Calculated properties

DFT (r2SCAN) predicts that one impact of a neutral 6.8 eV Xe atom on bare Pt(111) surface (target at 0 K, bombarded at 30° to the normal, line of incidence 1.38 and 1.69 Å from two Pt atoms in the top surface plane, when the incident particle experiences the largest force) (remark: not checked against measurements; one trajectory, not a mean) has a potential energy referenced to the undisturbed surface and a distant projectile of 3.85 eV.
DFT (r2SCAN) predicts that one impact of a neutral 25 eV He atom on bare W(100) (incident along the normal, on a line that passes 0.77 Å from W at the top and 1.23 Å from W 1.5 Å below the top, slab at 0 K, at the moment of the greatest force on the projectile) (remark: not checked against measurements; one trajectory, not a mean) has a potential energy referenced to the undisturbed surface and a distant projectile of 22.54 eV.
DFT (r2SCAN) gives one impact of a neutral 35 eV Ar atom on Si(100)-(2×1), with one Br on each dimer atom (incident along the normal, aimed at a point 0.1 Å from the middle of the widest gap between the top atoms, on a line that passes 1.90 Å from Si 1.2 Å below the top and 0.15 Å from Si 2.5 Å below the top, slab at 0 K, at the moment of the greatest force on the projectile) (remark: not checked against measurements; one trajectory, not a mean) a potential energy referenced to the undisturbed surface and a distant projectile of 18.07 eV.